Crystal	Case	Method	Remark	Energy relative to the F adatom [eV]
F absorbed interstitially just beneath the Al3Sc(111) surface with Al/Sc termination	the most weakly bound atom of an adsorbed layer of 4.6 F atoms/nm² (4 per cell), with the others left on the surface, most stable site up to 2.15 Å deep	rev-vdW-DF2	this method missed its lab check on pure metals; metastable, as a structure with another adatom moved lies lower	1.27